DFT results

formula; space group; theory; bulk modulus [GPa]
Al2 Ca1 O6 Sn1; R3; DFT-PBEsol; 168